First-principles data

We ran HSEsol on C4H6Cl10Si4 in P-1 and found that its calculated minimum direct band gap is 6.411 eV. We ran DD-r2SCANH on NbOBr2 in C2/m and found that its calculated minimum direct band gap is 2.162 eV. When Cd6S2Se3Te in Cm (+1.6% isotropic strain within the (001) plane) is calculated with LDA, the calculated minimum direct band gap is 0.245 eV. We ran HSE06 on Zn2Hg2SSe3 in P3m1 and found that its calculated minimum direct band gap is 0.869 eV.